First-principles data

transition-state theory on rev-vdW-DF2//r2SCAN+rVV10 run on a-SiO₂ with a surface OH coverage of 4.1 per nm², reaction O-H* + Ru(tmm)(CO)3 → O-Ru(CO)3(tmm·H)* (Ru(tmm)(CO)3 = tricarbonyl(trimethylenemethane)ruthenium) at a full inhibitor layer of benzotriazole (bound by benzotriazole + OH* → C6H4N3* + H2O; 2.1 per nm²), 1.45 nm² surface unit cell, gas-phase pressure of 10 Pa (remark: not checked against measurements; one patch of a glass that a learned potential made; the slab has a lower form; with estimated vibrations) finished: common logarithm of the forward reaction rate coefficient (per second, from the adsorbed state) at 250 °C = -1.8